Calculated properties

magnesium nitride (Mg$_3$N$_2$) in R$\bar{3}$c, #167, (11$\bar{2}$0)-oriented surface, 5.4 Å film; DFT-r2SCAN; ionization energy: 2.9 eV